With ωB97M-V//ωB97X-D3(BJ), we obtain for gaseous PCl2(OtBu) (name: (tert-butoxy)dichlorophosphine) a P 3p share of the extra electron's orbital in the relaxed anion of 70 %, a Cl 3p share of the extra electron's orbital in the relaxed anion of 18 %, a O 2p share of the extra electron's orbital in the relaxed anion of 6 % and a root-mean-square radius of the extra electron's orbital in the relaxed anion of 1.8 Å.
Calculations on gaseous PH2Cl (name: chlorophosphine) with ωB97M-V//ωB97X-D3(BJ) yield a P 3p share of the extra electron's orbital in the relaxed anion of 69 %, a Cl 3p share of the extra electron's orbital in the relaxed anion of 27 % and a root-mean-square radius of the extra electron's orbital in the relaxed anion of 2.1 Å.